Relaxed structures from a DFT study of the reaction Te (adatom) + Si (top layer) → Te (top layer) + Si (adatom) (an adatom's exchange into the top layer) on clean Si0.75Ge0.25(001)-2×1, strained to the lattice of Si (−1.0%)

They can include metastable forms and reference structures, such as a clean host or a free molecule. Learned potentials proposed many of the starting structures, and made any amorphous part.

A slab (Ge27H32Si85Te), relaxed in r2SCAN+rVV10 with the first 64 atoms held:
145
Lattice="15.3748 0 0 0 15.3748 0 0 0 25" pbc="T T F"
H 1.922 0.796 6.033
H 5.766 0.796 6.033
H 9.609 0.796 6.033
H 13.453 0.758 6
H 1.922 3.047 6.033
H 5.766 3.047 6.033
H 9.609 3.047 6.033
H 13.453 3.085 6
H 1.922 4.64 6.033
H 5.766 4.64 6.033
H 9.609 4.602 6
H 13.453 4.602 6
H 1.922 6.891 6.033
H 5.766 6.891 6.033
H 9.609 6.929 6
H 13.453 6.929 6
H 1.922 8.446 6
H 5.766 8.483 6.033
H 9.609 8.483 6.033
H 13.453 8.483 6.033
H 5.766 10.735 6.033
H 9.609 10.735 6.033
H 13.453 10.735 6.033
H 1.922 10.773 6
H 1.922 12.327 6.033
H 5.766 12.327 6.033
H 9.609 12.327 6.033
H 13.453 12.327 6.033
H 1.922 14.579 6.033
H 5.766 14.579 6.033
H 9.609 14.579 6.033
H 13.453 14.579 6.033
Si 1.922 1.922 7.009
Si 5.766 1.922 7.009
Si 9.609 1.922 7.009
Ge 13.453 1.922 7.009
Si 1.922 5.766 7.009
Si 5.766 5.766 7.009
Ge 9.609 5.766 7.009
Ge 13.453 5.766 7.009
Ge 1.922 9.609 7.009
Si 5.766 9.609 7.009
Si 9.609 9.609 7.009
Si 13.453 9.609 7.009
Si 1.922 13.453 7.009
Si 5.766 13.453 7.009
Si 9.609 13.453 7.009
Si 13.453 13.453 7.009
Si 0 1.922 8.391
Ge 3.844 1.922 8.391
Si 7.687 1.922 8.391
Si 11.531 1.922 8.391
Ge 0 5.766 8.391
Si 3.844 5.766 8.391
Si 7.687 5.766 8.391
Si 11.531 5.766 8.391
Si 0 9.609 8.391
Si 3.844 9.609 8.391
Si 7.687 9.609 8.391
Si 11.531 9.609 8.391
Ge 0 13.453 8.391
Ge 3.844 13.453 8.391
Si 7.687 13.453 8.391
Si 11.531 13.453 8.391
Si 3.885 7.688 9.747
Si 7.63 11.542 9.725
Si 11.529 11.535 9.736
Si 15.354 0.021 9.787
Si 15.328 3.816 9.775
Si 3.848 3.865 9.768
Si 7.626 3.857 9.758
Si 11.565 3.853 9.751
Si 0.027 7.708 9.753
Ge 7.638 7.668 9.774
Ge 11.572 7.683 9.776
Si 3.832 11.511 9.762
Si 15.352 11.515 9.753
Ge 3.918 15.37 9.844
Si 7.703 15.369 9.786
Ge 11.586 15.372 9.808
Si 1.957 7.699 11.048
Si 9.563 11.59 10.991
Si 1.916 0.007 11.08
Si 1.897 3.834 11.053
Ge 9.597 3.873 11.104
Si 9.603 7.671 11.069
Si 1.895 11.533 11.057
Si 9.629 15.349 11.141
Si 5.733 3.837 11.192
Si 13.431 3.799 11.209
Si 5.737 7.686 11.218
Ge 13.533 7.701 11.24
Ge 5.732 11.561 11.221
Ge 13.445 11.561 11.204
Si 5.852 15.342 11.268
Si 13.502 15.362 11.277
Si 9.52 9.641 12.23
Si 1.921 1.923 12.4
Si 1.919 5.766 12.367
Si 1.897 9.614 12.399
Si 1.928 13.46 12.396
Si 9.615 1.918 12.454
Si 9.658 5.846 12.524
Si 9.642 13.405 12.472
Si 13.422 1.912 12.646
Ge 5.716 5.753 12.648
Si 13.493 9.641 12.63
Ge 5.743 1.925 12.66
Ge 13.507 5.714 12.681
Ge 5.74 9.587 12.678
Si 5.806 13.463 12.705
Si 13.476 13.457 12.699
Si 11.37 9.641 13.586
Si 3.707 1.822 13.95
Si 3.687 5.871 13.939
Si 3.694 9.465 13.942
Si 7.813 9.762 13.885
Si 0.114 13.327 13.933
Si 3.757 13.589 13.909
Si 11.448 1.803 13.956
Ge 0.063 2.017 13.966
Ge 7.785 1.982 14.031
Si 0.168 5.643 13.954
Si 11.524 5.828 14.039
Si 0.086 9.733 13.957
Si 7.815 13.264 13.979
Ge 7.744 5.631 14.055
Ge 11.469 13.388 14.079
Si 2.83 3.844 14.68
Si 0.983 7.701 14.673
Si 8.564 7.731 14.66
Ge 2.863 11.541 14.738
Si 0.989 15.337 14.703
Si 8.703 15.282 14.691
Si 10.586 3.81 14.767
Si 10.889 7.898 15.049
Si 10.694 11.272 15.11
Si 3.196 7.675 15.409
Si 0.564 11.537 15.442
Si 10.909 15.356 15.405
Si 0.632 3.864 15.462
Si 8.301 11.463 15.475
Ge 3.276 15.371 15.536
Ge 8.321 3.8 15.676
Te 11.462 9.522 16.962

A slab (Ge27H32Si85Te), relaxed in r2SCAN+rVV10 with the first 64 atoms held:
145
Lattice="15.3748 0 0 0 15.3748 0 0 0 25" pbc="T T F"
H 1.922 0.796 6.033
H 5.766 0.796 6.033
H 9.609 0.796 6.033
H 13.453 0.758 6
H 1.922 3.047 6.033
H 5.766 3.047 6.033
H 9.609 3.047 6.033
H 13.453 3.085 6
H 1.922 4.64 6.033
H 5.766 4.64 6.033
H 9.609 4.602 6
H 13.453 4.602 6
H 1.922 6.891 6.033
H 5.766 6.891 6.033
H 9.609 6.929 6
H 13.453 6.929 6
H 1.922 8.446 6
H 5.766 8.483 6.033
H 9.609 8.483 6.033
H 13.453 8.483 6.033
H 5.766 10.735 6.033
H 9.609 10.735 6.033
H 13.453 10.735 6.033
H 1.922 10.773 6
H 1.922 12.327 6.033
H 5.766 12.327 6.033
H 9.609 12.327 6.033
H 13.453 12.327 6.033
H 1.922 14.579 6.033
H 5.766 14.579 6.033
H 9.609 14.579 6.033
H 13.453 14.579 6.033
Si 1.922 1.922 7.009
Si 5.766 1.922 7.009
Si 9.609 1.922 7.009
Ge 13.453 1.922 7.009
Si 1.922 5.766 7.009
Si 5.766 5.766 7.009
Ge 9.609 5.766 7.009
Ge 13.453 5.766 7.009
Ge 1.922 9.609 7.009
Si 5.766 9.609 7.009
Si 9.609 9.609 7.009
Si 13.453 9.609 7.009
Si 1.922 13.453 7.009
Si 5.766 13.453 7.009
Si 9.609 13.453 7.009
Si 13.453 13.453 7.009
Si 0 1.922 8.391
Ge 3.844 1.922 8.391
Si 7.687 1.922 8.391
Si 11.531 1.922 8.391
Ge 0 5.766 8.391
Si 3.844 5.766 8.391
Si 7.687 5.766 8.391
Si 11.531 5.766 8.391
Si 0 9.609 8.391
Si 3.844 9.609 8.391
Si 7.687 9.609 8.391
Si 11.531 9.609 8.391
Ge 0 13.453 8.391
Ge 3.844 13.453 8.391
Si 7.687 13.453 8.391
Si 11.531 13.453 8.391
Si 7.608 3.845 9.732
Si 11.561 3.842 9.736
Si 7.658 11.532 9.734
Si 11.536 11.531 9.734
Si 7.672 0.002 9.763
Ge 11.586 0 9.795
Si 15.358 0.025 9.776
Si 15.324 3.816 9.777
Si 3.841 3.865 9.767
Si 0.023 7.714 9.769
Si 3.88 7.691 9.757
Ge 7.672 7.684 9.8
Ge 11.584 7.686 9.787
Si 3.842 11.511 9.76
Si 15.35 11.507 9.766
Ge 3.904 15.371 9.843
Ge 9.574 3.84 11.042
Si 9.592 11.524 11.018
Si 1.907 0.009 11.086
Si 9.599 0 11.079
Si 1.895 3.839 11.055
Si 1.954 7.696 11.071
Si 9.642 7.68 11.123
Si 1.91 11.529 11.056
Si 5.731 3.841 11.179
Si 13.421 3.808 11.202
Si 5.745 7.694 11.221
Ge 13.429 11.531 11.226
Ge 5.752 11.566 11.214
Si 13.508 0.007 11.252
Ge 13.532 7.711 11.277
Si 5.836 15.355 11.265
Si 1.901 1.926 12.403
Si 9.59 1.908 12.424
Si 1.879 5.756 12.387
Si 9.625 5.756 12.443
Si 1.894 9.625 12.405
Si 9.629 9.632 12.395
Si 9.586 13.432 12.36
Si 1.916 13.456 12.396
Si 13.408 1.921 12.635
Ge 5.757 5.754 12.636
Si 13.497 13.473 12.645
Ge 5.725 1.938 12.658
Ge 13.476 5.703 12.694
Ge 5.8 9.604 12.683
Si 13.466 9.642 12.717
Si 5.783 13.471 12.695
Si 11.417 1.835 13.921
Si 3.716 5.75 13.902
Si 11.44 9.504 13.942
Si 3.737 9.596 13.92
Si 0.114 9.736 13.948
Si 0.103 13.333 13.937
Si 7.814 13.331 13.928
Si 3.74 13.607 13.917
Ge 11.452 13.554 13.923
Si 3.687 1.814 13.951
Ge 0.04 2.024 13.972
Ge 7.76 2.048 14.032
Si 0.144 5.643 13.964
Ge 7.789 5.675 14.029
Si 11.439 5.852 13.968
Si 7.851 9.751 13.96
Si 2.765 3.799 14.703
Si 10.57 3.846 14.735
Si 8.727 7.732 14.701
Si 10.529 11.509 14.696
Si 0.976 15.349 14.697
Si 8.694 15.36 14.67
Ge 2.805 11.597 14.773
Si 0.663 7.694 14.975
Si 2.999 7.675 15.008
Si 10.909 0.029 15.405
Si 10.949 7.692 15.401
Si 8.309 11.553 15.441
Ge 3.262 0.004 15.542
Si 0.579 3.869 15.483
Si 0.515 11.538 15.457
Ge 8.31 3.853 15.69
Te 1.84 7.683 17.23

A slab (Ge27H32Si85Te), relaxed in r2SCAN+rVV10 with the first 64 atoms held:
145
Lattice="15.3748 0 0 0 15.3748 0 0 0 25" pbc="T T F"
H 1.922 0.796 6.033
H 5.766 0.796 6.033
H 9.609 0.796 6.033
H 13.453 0.758 6
H 1.922 3.047 6.033
H 5.766 3.047 6.033
H 9.609 3.047 6.033
H 13.453 3.085 6
H 1.922 4.64 6.033
H 5.766 4.64 6.033
H 9.609 4.602 6
H 13.453 4.602 6
H 1.922 6.891 6.033
H 5.766 6.891 6.033
H 9.609 6.929 6
H 13.453 6.929 6
H 1.922 8.446 6
H 5.766 8.483 6.033
H 9.609 8.483 6.033
H 13.453 8.483 6.033
H 5.766 10.735 6.033
H 9.609 10.735 6.033
H 13.453 10.735 6.033
H 1.922 10.773 6
H 1.922 12.327 6.033
H 5.766 12.327 6.033
H 9.609 12.327 6.033
H 13.453 12.327 6.033
H 1.922 14.579 6.033
H 5.766 14.579 6.033
H 9.609 14.579 6.033
H 13.453 14.579 6.033
Si 1.922 1.922 7.009
Si 5.766 1.922 7.009
Si 9.609 1.922 7.009
Ge 13.453 1.922 7.009
Si 1.922 5.766 7.009
Si 5.766 5.766 7.009
Ge 9.609 5.766 7.009
Ge 13.453 5.766 7.009
Ge 1.922 9.609 7.009
Si 5.766 9.609 7.009
Si 9.609 9.609 7.009
Si 13.453 9.609 7.009
Si 1.922 13.453 7.009
Si 5.766 13.453 7.009
Si 9.609 13.453 7.009
Si 13.453 13.453 7.009
Si 0 1.922 8.391
Ge 3.844 1.922 8.391
Si 7.687 1.922 8.391
Si 11.531 1.922 8.391
Ge 0 5.766 8.391
Si 3.844 5.766 8.391
Si 7.687 5.766 8.391
Si 11.531 5.766 8.391
Si 0 9.609 8.391
Si 3.844 9.609 8.391
Si 7.687 9.609 8.391
Si 11.531 9.609 8.391
Ge 0 13.453 8.391
Ge 3.844 13.453 8.391
Si 7.687 13.453 8.391
Si 11.531 13.453 8.391
Si 7.611 3.849 9.747
Si 0.011 7.711 9.744
Si 3.877 7.68 9.72
Si 3.812 11.518 9.747
Si 7.667 11.531 9.733
Si 11.541 11.532 9.741
Si 15.359 0.027 9.767
Si 11.556 3.847 9.754
Si 15.333 3.815 9.783
Si 3.848 3.874 9.789
Ge 7.689 7.685 9.799
Ge 11.582 7.687 9.786
Si 15.357 11.507 9.768
Ge 3.908 15.371 9.843
Si 7.672 15.37 9.771
Ge 11.571 15.368 9.808
Si 1.952 7.693 11.007
Si 9.598 11.505 11.035
Si 1.906 0.014 11.074
Si 1.896 3.846 11.085
Ge 9.567 3.86 11.081
Si 9.655 7.665 11.144
Si 1.905 11.523 11.084
Si 9.586 15.353 11.117
Si 13.51 0.015 11.243
Si 13.433 3.814 11.209
Si 5.743 3.868 11.215
Si 5.729 7.65 11.163
Ge 13.445 11.522 11.227
Ge 5.726 11.604 11.16
Ge 13.537 7.694 11.257
Si 5.838 15.364 11.273
Si 1.913 1.917 12.413
Si 9.582 1.904 12.438
Si 1.854 5.806 12.362
Si 1.877 9.572 12.377
Si 9.699 9.622 12.416
Si 9.56 13.386 12.413
Si 1.922 13.471 12.391
Si 9.606 5.776 12.508
Ge 5.729 9.594 12.519
Si 13.407 1.92 12.635
Si 13.522 13.481 12.626
Ge 5.728 1.946 12.672
Ge 13.501 5.71 12.699
Ge 5.817 5.798 12.699
Si 13.538 9.614 12.693
Si 5.757 13.469 12.694
Si 7.755 9.618 13.735
Si 3.688 5.749 13.815
Si 3.719 9.6 13.831
Si 11.413 1.845 13.919
Si 11.544 9.424 13.93
Si 0.117 13.354 13.931
Si 3.73 13.625 13.922
Ge 11.49 13.551 13.917
Si 3.693 1.803 13.963
Ge 0.04 2.012 13.971
Si 0.169 5.824 13.973
Si 11.467 5.855 13.971
Si 0.16 9.562 13.958
Si 7.756 13.34 13.985
Ge 7.761 2.083 14.051
Ge 7.848 5.848 14.152
Si 8.671 0.004 14.705
Si 2.785 3.8 14.695
Si 10.579 3.867 14.74
Si 10.739 11.449 14.656
Ge 2.82 11.596 14.739
Si 0.989 15.357 14.726
Si 8.693 7.899 15.192
Si 8.447 11.4 15.19
Si 0.593 3.925 15.348
Si 0.541 11.485 15.331
Si 10.899 0.024 15.376
Si 0.376 7.697 15.437
Si 11.067 7.681 15.444
Te 3.119 7.675 15.461
Ge 3.282 0.005 15.571
Ge 8.336 3.895 15.699
Si 7.267 9.54 16.08
